First-principles data

[optB88-vdW on rev-vdW-DF2 geometries] (111) face of bare iridium, ordered monolayer of the alcohol C4H10O (R-OH → RO* + ½ H2, R = butyl) (remark: not checked against measurements; a thicker slab probably binds a little more strongly; a small difference, which magnifies errors): reaction energy ΔE_r per molecule inserted into the monolayer (from 3.93 to 4.49 molecules/nm², negative if downhill) = -0.3 eV, reaction energy ΔE_r per molecule inserted into the monolayer (from 4.49 to 5.24 molecules/nm², negative if downhill) = -0.6 eV